Calculated properties

compound, space group, functional, result
Ba2Nd2Fe4O11, Cmmm, r2SCAN+U, enthalpy of formation -2.6 eV/atom
Ca2Pt3CuAs4, P-4m2, r2SCAN, occupation n_5d per Pt atom 9.0; occupied Pt 5d band center relative to the Fermi level -3.86 eV; occupation n_3d per Cu atom 9.8; occupied Cu 3d band center relative to the Fermi level -2.97 eV; occupation n_4s per As atom 1.7; occupied As 4s band center relative to the Fermi level -11.57 eV
Fe2Pd8Te, C2/m, r2SCAN, electric field gradient V_zz at Fe -1.60 ×10²¹ V/m²; η_Q(Fe) 0.32; electric field gradient V_zz at Te 7.18 ×10²¹ V/m²; η_Q(Te) 0.42
Cs2CrSe2S, C2/c, r2SCAN+rVV10, calculated E_gap 0.4 eV
Ca3SbP, Pnma, r2SCAN+rVV10 shifted to the HSE06 gap, RI (long-wavelength limit) 2.79; high-frequency dielectric constant ε_∞ 7.81; index of refraction at 589 nm 3.51; long-wavelength refractive-index anisotropy 0.060; birefringence value (Δn) at λ = 589 nm 0.165; photon energy at which the direct absorption coefficient reaches 1 μm⁻¹ 2.00 eV
Ca2LaNi6Zn9, P6/mmm, r2SCAN, "plasma frequency ω_p 4.13 eV; root-mean-square Fermi velocity 3.90 ×10⁵ m/s; ρ_0λ product 13.6 ×10⁻¹⁶ Ω m²; smallest principal plasma frequency 3.19 eV; ω_p,max 5.55 eV; ρλ product along the best axis 8.53 ×10⁻¹⁶ Ω m²"
BeGaF5, C2/c, r2SCAN, mean Bader charge on beryllium atoms 1.79 e; mean Bader charge on gallium atoms 2.25 e; mean Bader charge on fluorine atoms -0.81 e
Cu3ZnGe, R-3m, r2SCAN, stiffness coefficient c11 185 GPa; stiffness coefficient c12 96.9 GPa; stiffness coefficient c13 56.0 GPa; stiffness coefficient c33 203 GPa; stiffness coefficient c44 47.4 GPa; stiffness coefficient c14 -9.1 GPa
CsRb2Hg2Br7, I4/mmm, r2SCAN+rVV10, hole eff. mass (ab plane) 0.42 mₑ
Na2SrCdF6, P2_1/c, r2SCAN, electron effective mass at 2° from the normal to the ab plane 0.59 mₑ; m_e* perpendicular to that axis 0.58 mₑ
TlAgBiBr5, C2/c, r2SCAN+rVV10, mean Bader atomic volume of thallium 32.3 Å3; mean Bader atomic volume of silver 23.7 Å3; mean Bader atomic volume of bismuth 22.2 Å3; mean Bader atomic volume of bromine 37.3 Å3
RhPdIn2, P4/mmm, r2SCAN, minimum Rh–In interatomic distance 2.78 angstrom; minimum Pd–In interatomic distance 2.83 angstrom
AuTeI3, P1, r2SCAN+rVV10, occupation n_5p per I atom 5.2; occupied I 5p band centre relative to the VBM -2.25 eV
CsTlHgCl6, P312, r2SCAN+rVV10, energy offset between the first and second valence bands 0.00 eV
Sr2PtAl3, P6_3/mmc, r2SCAN, Fermi-level DOS projected onto Sr 4d orbitals (per eV per Sr atom) 0.30; Fermi-level DOS projected onto Pt 5d orbitals (per eV per Pt atom) 0.16; Fermi-level DOS projected onto Al 3p orbitals (per eV per Al atom) 0.28
SrMg2In4Al, R-3m, r2SCAN, width of the hyperbolic frequency range 0.00 eV; mean imaginary dielectric constant ε₂ due to interband transitions at wavelengths of 800 to 2500 nm 64
CsHgInF6, Imma, r2SCAN, electron effective mass m_n* (density of states) 0.62 mₑ; conduction band effective density of states N_c at room temperature 1.2e+19 per cm³; energy separation to the next conduction band 2.46 eV; valence-band hole effective mass 2.6 mₑ; hole DOS mass m_dh 3.0 mₑ; effective density of states in the valence band at room temperature 1.3e+20 per cm³
Ba2LaIn2Sb4, C2/m, r2SCAN+rVV10, V/N 35 Å³ per atom
Cs2LiPuF6, Fm-3m, r2SCAN, modulus of the Pu atomic spin moment with SO coupling 4.21 μ_B; total m_s (with SOC) 4.85 μB per formula unit
Y3Zn2Ga, P4/mmm, r2SCAN, interband ε_2 at 3 eV 15; interband ε_2 at 5 eV 5.1
ZnInAlTe3Se, P1, r2SCAN+rVV10, B/G 1.80; longitudinal wave velocity 3.46 km/s; v_t 1.95 km/s; average sound velocity 2.17 km/s; Debye temperature 208 K; theoretical minimum κ_L 0.42 W/(m·K)
cebaite-(Ce) (Ba3Ce2(CO3)5F2), -, r2SCAN+U, electron effective mass m_n* (density of states) 19 mₑ; conduction band effective density of states N_c at room temperature 2.2e+21 per cm³; E(next same-spin CB) − E(lowest CB) 0.00 eV; separation between E_c↑ and E_c↓ 0.87 eV; hole DOS mass m_dh 27 mₑ; effective density of states in the valence band at room temperature 3.4e+21 per cm³
Cs2KBi, P6_3/mmc, r2SCAN+rVV10, E above hull 11 meV/atom; crystal binding energy relative to isolated atoms 1.79 eV/atom; mass density 4.13 g cm⁻³; formation energy with SOC -0.530 eV/atom
Pd2Se3, Cmcm, HSE06, calculated E_gap 1.0 eV